First-principles data

[r²SCANh] Ga4Al2P4S3 (Cmc21): computed direct gap Eg^dir = 3.16 eV, D_calc = 3.35 g/cm³
[HSE06] SrIn2AsP (P21/m): computed direct gap Eg^dir = 0.83 eV